Simulation summary

[LAK with a full core hole on r²SCAN geometries] InGaZnO4 (amorphous, low density, 5.24 g/cm³), O atom (of a hydroxyl; neighbours Zn at 2.11 Å (which has 4 O), In at 2.28 Å (6 O), In at 2.37 Å (6 O); H at 0.975 Å; 0.97 Å from the defect) at interstitial H (charge +1; as a hydroxyl; nearest metals Zn at 2.5 Å, Zn at 2.5 Å, In at 2.8 Å, In at 2.8 Å and Ga at 2.9 Å) (remark: such values missed their lab check; a learned potential made the glass; includes a lasting rearrangement of the glass): ΔE_onset (O K-edge XAS, relative to the same atom without the defect) = 1.85 eV, defect-induced shift of the same atom's O K-edge absorption centroid = 0.89 eV
[LAK on r²SCAN geometries] amorphous In-Zn oxide (In:Zn = 2:1), O atom (bonded to 2 In and 2 Zn; to 1 In and 3 Zn without the defect; 3.99 Å from the defect) at interstitial H (charge +1; as a hydroxyl; nearest metals In at 2.6 Å, In at 2.6 Å, In at 2.9 Å, In at 3.4 Å and In at 3.5 Å) (remark: such values missed their lab check; a learned potential made the glass): ¹⁷O quadrupolar coupling constant C_Q = 1.90 MHz
[r²SCAN with HSE06 band edges] sphalerite ZnSe, Bi-for-Se substitution (remark: this method missed its lab check on levels): zero-phonon line (ZPL) for hole capture at q = -1 = 1.31 eV, relaxation energy for hole capture in charge state -1 = 0.30 eV, mean phonon energy ħω for hole capture at q = -1 = 22 meV, S (Huang–Rhys, lower bound) for h⁺ capture at q = -1 = 13.5, classical activation energy for non-radiative capture of a hole by the defect with charge -1 = 0.85 eV, emission linewidth at 300 K for hole capture by the -1 charge state = 0.30 eV
[HISS] Ga at the Si site near the SiO2-on-Al0.25Ga0.75N polar-face interfaces, 6.0 Å into the amorphous SiO2 from interface 1, the metal face, (0001), of Al0.25Ga0.75N against SiO2, at a site bonded to 4 O, Fermi level at the VBM of Al0.25Ga0.75N, against α-Ga and Si (remark: one site in one model; includes a wider rearrangement of the stack; a hybrid's energy for a metal is a doubtful reference; not checked against measurements): ΔHf (q = -1) = 7.07 eV